According to PBE, GaAlN2 [Cm, No. 8] has an average electron effective mass of 0.23 m_e.
According to PBE, Ga3ScO6 [Cm, No. 8] (at 4 GPa) has an average electron effective mass of 0.29 m_e.
At the LAK level, La4Y2O9 [C2/m] (+2% biaxial strain in the (001) plane) shows an average electron effective mass of 1.31 m_e.
According to PBE, LiMg6CrO8 [P4/mmm, No. 123] (remark: doubtful: the gap is so narrow that the bands may be inverted) has an average electron effective mass of 0.67 m_e.
According to r2SCAN, GaAlO3 [R3c, No. 161] (-0.5% (0001) biaxial strain) has an average electron effective mass of 0.37 m_e.
According to PBE, tetragonal perovskite SrZrO3 (uniaxial strain ε = -0.8% along [001]) has an average electron effective mass of 0.68 m_e.
At the r2SCAN level, delta-MgB2H8 (+1% (100) biaxial strain, out-of-plane dimension fixed) shows an average electron effective mass of 0.61 m_e.
According to r²SCAN+rVV10, Cd3MnTe4 [Pmm2] (+4.5% biaxial strain in the (001) plane, other dimensions held) has an average electron effective mass of 0.12 m_e.